First-principles data

formula	system	theory	remark	transition-state energy referenced to the vapor-phase reactant [eV]
the reaction Ru(C6H6)(chd)* → Ru(cyclo[CCHCHCHCHCH])(chd)* + H* on Ru(0001) precovered with 3.8 CO per nm²	1.59 nm² cell, chd: 1,3-cyclohexadiene	rev-vdW-DF2	this method missed its lab check on clean surfaces' barriers; any barrier to entering the layer is left out	-1.10
dissociation of adsorbed CH3OH into adsorbed CH3O and H on F-precovered Mo(110) (7.1 F atoms per nm²)	1.12 nm² cell	RPBE//rev-vdW-DF2	the barrier may be too high, as the path starts above the reactants' lowest state; the layer rearranges into a higher form than its reference, and a lower one may exist; any barrier to entering the layer is left out	0.52
the reaction O3* → O2* + O* on Rh(111) precovered with 9.9 O per nm²	1.01 nm² cell	optB88-vdW//rev-vdW-DF2	the same calculation in rev-vdW-DF2 missed its lab check on clean surfaces' barriers; the saddle has no imaginary mode on a rigid slab; the layer rearranges into a higher form than its reference, and a lower one may exist; the search may have missed a lower arrangement of the layer	-1.12
Al(CH3)2F(ads) → Al(CH3)2(ads) + F(ads) on the W(110) surface	-	r²SCAN+rVV10//rev-vdW-DF2	the same calculation in rev-vdW-DF2 missed its lab check	-1.58
elementary step SiCl2I2* + * → SiClI2* + Cl* on C54-TiSi2(111) with Si termination	-	RPBE//rev-vdW-DF2	-	1.28
acetylacetonate-loss step Al(C5H7O2)I2* → AlI2* + C5H7O2* on NiAl(110) (mixed Al/Ni termination)	acac: acetylacetonate	RPBE//rev-vdW-DF2	the path may rise further; only an estimate, as no saddle converged; further bonds break past the saddle	1.81
reaction NiCp2* → Ni(cyclo[CCHCHCHCH])(Cp)* + H* on Ni/Si-terminated NiSi(111) precovered with 1.9 (Cp) per nm²	1.54 nm² cell	rev-vdW-DF2	this method missed its lab check on clean surfaces' barriers; any barrier to entering the layer is left out	-0.44
elementary step SiH4* → SiH3* + H* on the Si termination of tetragonal MoSi2(112) at 12.1 nm⁻² O precoverage	1.24 nm² cell	RPBE//rev-vdW-DF2	the layer has a lower arrangement that the search missed; the barrier may be too high, as the path starts above the reactants' lowest state; the surface itself rearranges; the layer rearranges into a higher form than its reference, and a lower one may exist; may include a further rebuilding of the surface	1.14
reaction Al(C2H5)2(Cp)* → Al(C2H5)2* + (Cp)* on Al/Sc-terminated Al3Sc(111)	-	RPBE//rev-vdW-DF2	the top lies below the separated reactants or products	0.27
reaction H2O* → OH* + H* on Si-terminated CoSi2(111) precovered with 5.4 SiCl per nm²	1.12 nm² cell	optB88-vdW//rev-vdW-DF2	the same calculation in rev-vdW-DF2 missed its lab check on clean surfaces' barriers; any barrier to entering the layer is left out	-0.04
the reaction O2* → 2 O* on Ir(111) precovered with 1.2 (MeCp) per nm²	1.61 nm² cell	rev-vdW-DF2	this method missed its lab check on clean surfaces' barriers; any barrier to entering the layer is left out	-1.65